First-principles data

TaW (space group P4/nmm), (110) surface by GGA-PBE => work function 4.69 eV
tetragonal lanthanum dicarbide by r²SCAN+rVV10 => magnetic moment per atom 0.00 μB per atom